Computed values

At the LDA level, L12 Ag$_{3}$In (remark: doubtful) shows an average DOS within approximately ±0.4 eV of the Fermi level of 0.324 states/eV per atom.

At the r2SCAN level, Y5Fe2 (C2/c) shows an average DOS within approximately ±0.4 eV of the Fermi level of 1.025 states/eV per atom.

According to r2SCAN+rVV10+SOC, phosphorus on the selenium site (PSe) in cobalt monoselenide (P$\bar{3}$m1) (1 out of 18) has an average DOS within approximately ±0.4 eV of the Fermi level of 0.920 states/eV per atom.

At the rev-vdW-DF2 level, germanium on the aluminum site (GeAl) (next to 8 Al and 4 Cu) in Al4 Cu1 (I4/mmm) (12.5% Ge doping) shows an average DOS within approximately ±0.4 eV of the Fermi level of 0.339 states/eV per atom.

At the r2SCAN level, a neutral missing silver atom (VAg) (site 1 of 3) in Ag5 Ir1 Sc6 (C2/m) (periodic cell with 36 atoms) shows an average DOS within approximately ±0.4 eV of the Fermi level of 0.755 states/eV per atom.

At the TM level, Mo7 Ni1 (Im$\bar{3}$m) shows an average DOS within approximately ±0.4 eV of the Fermi level of 0.881 states/eV per atom.

According to GAM, TaNb4Si3 (C2/c) has an average DOS within approximately ±0.4 eV of the Fermi level of 0.573 states/eV per atom.

According to LDA, indium on the zinc site (InZn) in Mg1 Sn1 Zn1 (Cmc2$_{1}$) (1 out of 8) has an average DOS within approximately ±0.4 eV of the Fermi level of 0.304 states/eV per atom.